Calculated properties

Compound, Space group, System, Method, Remark, Result
aqueous equilibrium [Hf(OH)2(H2O)6]²⁺ + Cl⁻ + H⁺ ⇌ [HfCl(OH)(H2O)6]²⁺ + H2O, -, -, LC-ωPBE-D3(BJ)/SMD//B3LYP-D4 with no outer waters and a literature proton hydration energy, "not checked against measurements, and ωB97M-V/SMD's mean absolute error on binding constants is 8.1 log units", log K_eq at 25 °C 8.6
single O atom inserted into amorphous W36Si14N50, -, "in one cell, at the most stable site, with nearby atoms Si 1.60, Si 1.65, W 2.65 Å away, without zero-point energy", PBEsol on rescaled r²SCAN geometries, not checked against measurements; a learned potential made the glass, energy change per atom on dissolving from triplet O2 gas into the most stable site -3.86 eV
Ru(dmbd)(CO) adsorbed on Ru/Si-terminated CsCl-type RuSi(110), -, "dmbd: 2,3-dimethylbutadiene", RPBE//rev-vdW-DF2, the same calculation in rev-vdW-DF2 missed its lab check, "formation energy taking Ru(s), CH4(g), H2O(g) and H2(g) as the reference states 7.92 eV"
zinc-blende InAs, F-43m, "Au on In's site, with the pure elements as reservoirs", HSE06, not checked against measurements, formation energy for E_F in the middle of the band gap 2.17 eV; equilibrium charge state for a mid-gap Fermi level 0.00 e; defect formation energy of the 0 charge state for E_F at the valence band edge 2.17 eV; defect formation energy of the -1 charge state for E_F at the valence band edge 2.55 eV
the reaction NH* + O* → OH* + N* on Ni/Si-terminated NiSi(010) (axes b < a < c), -, -, r²SCAN+rVV10//rev-vdW-DF2, not checked against measurements, ΔE_rxn (species adsorbed separately) 0.65 eV
the gas-phase reaction Sc(OtBu)3 + H2O → Sc(OH)(OtBu)2 + tBuOH, -, -, ωB97M(2)//PBE0-D3(BJ), not checked against measurements; the saddle lies below the separated products; the reactants first form a complex; the barrier from the reactants' complex may be much higher, "one-step enthalpic barrier at 298 K, measured from the isolated reactants -74.5 kJ mol⁻¹"
Al7BN8, Cm, "molybdenum-for-aluminum substitution, atomically ordered alloy, substitution at the 4b Wyckoff site, 4 neighbouring N atoms, average site–N distance 1.90 Å", r²SCAN with HSE06 band edges, less sure for a partly filled d or f shell; the host's gap may be too narrow, double donor level (+2/+1) above E_v 2.27 eV; double donor level (+2/+1) below E_c 2.81 eV; donor level (+1/0) above E_v 3.43 eV; donor level (+1/0) below E_c 1.65 eV; acceptor level (0/−1) above E_v 3.94 eV; acceptor level (0/−1) below E_c 1.15 eV
"hydroxylated monoclinic HfO2(-111) surface (2.3 terminal OH/nm², 2.3 bridging OH/nm²)", -, "surface Hf atom (bonded to 6 O, and to F of the adsorbate; 1.5 Å below the adsorbate-free surface's top heavy atom; one of 3 alike) beside the adsorbed product of the step O-H* + MoF6 → O-MoF5* + HF, θ = 0.76 nm⁻²", HSE06 ΔSCF on r²SCAN+rVV10 geometries, "its lab check passed, but had no case like this; the product may have lower forms; less sure for a transition metal in a compound", ΔE_B(Hf 4f7/2) relative to the substrate line 0.38 eV
amorphous In-Ga-Zn oxide (In:Ga:Zn = 4:1:1), -, "O atom (bonded to 2 In, 1 Ga and 1 Zn; to 2 In and 1 Ga without the defect; 2.80 Å from the defect) at interstitial H (charge -1; as H on metal; nearest metals Zn at 1.8 Å, In at 1.8 Å, In at 2.8 Å, Ga at 2.9 Å and In at 3.0 Å)", LAK on r²SCAN geometries, such values missed their lab check; a learned potential made the glass; usually not the lowest form at this charge, ¹⁷O quadrupolar coupling constant C_Q -3.67 MHz
gas-phase dissociative electron attachment e⁻ + Sn(hmds) → Sn + hmds⁻, -, hmds: bis(trimethylsilyl)amido, PBE0-D3(BJ)//ωB97X-D3(BJ), not checked against measurements; an atom's spin-orbit lowering may be too small, minimum energy thermochemically required for the reaction at 0 K 0.74 eV
amorphous In-Ga-Zn oxide (In:Ga:Zn = 2:1:1), -, "O atom (neighbours Zn at 1.93 Å (which has 4 O), In at 2.09 Å (6 O), In at 2.13 Å (5 O); 2.47 Å from the defect) at interstitial H (charge -1; as H on metal; nearest metals In at 1.8 Å, In at 2.3 Å, Zn at 2.4 Å, Zn at 3.0 Å and Zn at 3.1 Å)", HSE06 on r²SCAN geometries, such values missed their lab check; a learned potential made the glass; usually not the lowest form at this charge, ¹⁷O quadrupolar coupling constant C_Q 4.97 MHz; EFG tensor asymmetry 0.23
amorphous In-Ga-O with In:Ga = 1:2, -, "In atom (with a share of the trapped electrons; neighbours O at 2.21, 2.32 and 2.37 Å; H at 2.26 Å; nearest metal Ga at 3.14 Å; 2.02 Å from the defect) at an O vacancy holding one H (charge -1; as H on metal; the missing O was bonded to 1 In and 3 Ga; nearest metals In at 2.0 Å, Ga at 2.1 Å, Ga at 2.2 Å, Ga at 2.4 Å and Ga at 3.2 Å)", r²SCAN ΔSCF, "not checked against measurements; a learned potential made the glass; metals trap two of the electrons, and in HSE06 such forms are almost never as stable as charge +1; without the cell's charged background, about 0.2 eV higher per unit of positive charge", core-electron binding energy shift ΔCEBE of In 3d from the In mean in the defect-free film -0.47 eV